pristine (010) facet of β-phase Ga$_2$O$_3$, surface Ga atom (bonded to 3 O, and to Cl of the adsorbate; 0.1 Å above the adsorbate-free surface's top heavy atom; one of 2 alike) beside the adsorbed product of the step HfCl4 → HfCl3* + Cl*, coverage = 0.73/nm2 by PBEsol ΔSCF on r2SCAN+rVV10 geometries (remark: its lab check passed, but had no case like this; the surface is metastable, as it has a lower form; its calibration, in a metal, may not carry over; the product may have lower forms) -> BE(Ga 2p3/2) relative to E$_{vac}$ of the surface prior to adsorption (single-line experimental calibration) 1123.07 eV